Computed values

In2Ga2Se2STe (Cm) | r2SCAN+D3(BJ) | ρ 5.148 g/cm^3 | nearest-neighbor distance averaged over all atoms 2.505 Å | lattice constant a 16.66 Å | lattice parameter b 3.929 Å | cell length c 6.834 Å | conventional unit-cell parameter β 98.08 deg
AlAg3La (Cm, monoclinic) | PBEsol | ρ 7.848 g/cm^3 | nearest-neighbor distance averaged over all atoms 2.687 Å | lattice constant a 7.708 Å | lattice parameter b 6.503 Å | cell length c 5.060 Å | conventional unit-cell parameter β 125.3 deg
SnGaTi4N2 (P-6m2, hexagonal) | r²SCAN | ρ 6.235 g/cm^3 | nearest-neighbor distance averaged over all atoms 2.282 Å | lattice constant a 3.048 Å | cell length c 13.50 Å | average Ti-site bond length (3 nearest neighbors) 2.098 Å
Li2KSb (R3m, rhombohedral) | PBEsol | ρ 2.440 g/cm^3 | nearest-neighbor distance averaged over all atoms 2.859 Å | lattice constant a 4.762 Å | cell length c 18.17 Å | average Sb-site bond length (6 nearest neighbors) 2.782 Å
Sc2C (Pnnm, orthorhombic) | PBEsol | ρ 3.425 g/cm^3 | nearest-neighbor distance averaged over all atoms 2.280 Å | lattice constant a 5.424 Å | lattice parameter b 5.483 Å | cell length c 3.322 Å | shortest interatomic distance involving Sc 2.280 Å
VHfCa2Sb4 (P2/m, monoclinic) | r²SCAN | ρ 6.114 g/cm^3 | nearest-neighbor distance averaged over all atoms 2.915 Å | lattice constant a 7.082 Å | lattice parameter b 4.191 Å | cell length c 7.687 Å | conventional unit-cell parameter β 108.5 deg
Al2Ru4NbTi (Pmm2, orthorhombic) | r²SCAN | ρ 8.539 g/cm^3 | nearest-neighbor distance averaged over all atoms 2.566 Å | lattice constant a 3.956 Å | lattice parameter b 4.141 Å | cell length c 7.111 Å | average Ru-site bond length (12 nearest neighbors) 2.747 Å
Ag4Mg2CaSr5 (I4/mmm, tetragonal) | PBEsol | ρ 4.451 g/cm^3 | nearest-neighbor distance averaged over all atoms 3.335 Å | lattice constant a 5.439 Å | cell length c 24.17 Å | average Ca-site bond length (14 nearest neighbors) 3.492 Å
Pt3C (R-3c, rhombohedral) | r²SCAN | ρ 18.39 g/cm^3 | nearest-neighbor distance averaged over all atoms 2.104 Å | lattice constant a 5.193 Å | cell length c 13.85 Å | average Pt-site bond length (2 nearest neighbors) 2.104 Å
Ag3CsBr4 (Pm-3m, cubic) | r²SCAN | ρ 5.222 g/cm^3 | nearest-neighbor distance averaged over all atoms 3.136 Å | lattice constant a 6.273 Å | mean bond length at the Ag site for 6-fold coordination 3.136 Å | mean bond length at the Cs site for 6-fold coordination 3.136 Å
CoPdHfSi2 (I-4m2, tetragonal) | r²SCAN | ρ 9.286 g/cm^3 | nearest-neighbor distance averaged over all atoms 2.424 Å | lattice constant a 3.777 Å | cell length c 10.03 Å | average Co-site bond length (8 nearest neighbors) 2.502 Å
CuLaAl2 (F-43m, cubic) | r²SCAN | ρ 5.372 g/cm^3 | nearest-neighbor distance averaged over all atoms 2.953 Å | lattice constant a 6.819 Å | average Al-site bond length (8 nearest neighbors) 2.953 Å